HfCp2Cl2 adsorbed on hydroxylated α-Al2O3(0001), with 15.3 bridging OH per nm² (undissociated, 0.73 molecules/nm²) was studied in r²SCAN+rVV10, where its d_min(H···Cl) for O-H···Cl hydrogen bonds donated by the surface equals 2.40 angstrom, its largest change in Hf-C bond length on adsorption equals -0.048 angstrom, its largest change in Hf-Cl bond length on adsorption equals 0.035 angstrom and its largest-magnitude change in C-C bond length on adsorption (signed) equals 0.015 angstrom.
NMe2Pr adsorbed on α-cristobalite SiO2(101) with 4.9 single silanols per nm² (undissociated, 0.61 molecules/nm²) was studied in r²SCAN+rVV10, where its d_min(H···N) for O-H···N hydrogen bonds donated by the surface equals 1.59 angstrom and its largest change in C-N bond length on adsorption equals 0.016 angstrom.